r2SCAN+rVV10 predicts that Rb2PtI2Cl4 (I4/mmm) has an electron effective mass of 0.34 m0. DFT (r2SCAN) gives LaGaO2S (P4mm) an electron effective mass of 0.25 m0.